First-principles data

Formula	Symmetry	Functional	Remark	Energy of mixing from ZrN and ZrC in the Fm-3m structure [meV/atom]
Zr2CN	No. 123	WC	doubtful: it includes the strain energy of another functional's geometry	-44.48
Zr3CN2	No. 71	rev-vdW-DF2	doubtful: it includes the strain energy of another functional's geometry	-42.21
Zr4CN3	No. 221	rVV10	doubtful: it includes the strain energy of another functional's geometry	-29.23
Zr4C3N	No. 221	r²SCAN	doubtful: it includes the strain energy of another functional's geometry	-46.20